Computed values

Calculations on a (011)-oriented surface of gunningite (ZnSO4·H2O) (O-terminated, with 2 O beneath, from the bulk band edges) with HSE06 yield an ionization potential of 9.02 eV.

With HSE06, we obtain for a (11-20)-oriented surface of Al6Ca10Ge9 in R-3m, rhombohedral (Ca-terminated, with Ge beneath, from the bulk band edges) an ionization potential of 3.50 eV.

With HSE06, we obtain for a (001)-oriented surface of BaGe2P2 in P4_2mc, tetragonal (terminated by half a plane of Ba, with 2 Ge beneath, from the bulk band edges) an ionization potential of 4.13 eV.

Calculations on the (31-1) surface of MgGa4O7 in C2/c (ending in 2 O over Ga2O, from the bulk band edges) with HSE06 yield an ionization potential of 8.63 eV.

With HSE06, we obtain for a (103)-oriented surface of La2MgO4 in I4/mmm, tetragonal (terminated by half a plane of O, with O and La beneath, from the bulk band edges) an ionization potential of 6.37 eV.

Calculations on a (110)-oriented surface of NbO2 in I4_1/a, tetragonal (O-terminated, with O and Nb beneath, from the bulk band edges) with r2SCAN yield an ionization potential of 4.44 eV.

Calculations on a (001)-oriented surface of orthorhombic PSi (P-terminated, with 2 P beneath, from the bulk band edges) with HSE06 yield an ionization potential of 5.72 eV.

Calculations on the (001) surface of Ag2In2Se3S in C2 (ending in Se over In, from the bulk band edges) with r2SCAN+rVV10 yield an ionization potential of 5.79 eV.

Calculations on a (100)-oriented surface of RbB5O6(OH)4·2H2O in Aea2, orthorhombic (H-terminated, with O, O (out of O2H), OH (out of O2H), B, B and O beneath, from the bulk band edges) with HSE06 yield an ionization potential of 8.54 eV.

Calculations on the (201) surface of KEuPdO3 in C2/m (ending in O over Eu, from the bulk band edges) with HSE06 yield an ionization potential of 5.11 eV.

With r2SCAN, we obtain for a (10-14)-oriented surface of InNaS2 in R-3m, rhombohedral (S-terminated, with NaIn beneath, from the bulk band edges) an ionization potential of 5.71 eV.

With HSE06, we obtain for a (20-1)-oriented surface of B6Na2O11Zn in C2/c, monoclinic (terminated by half a plane of B, with O beneath, from the bulk band edges) an ionization potential of 7.74 eV.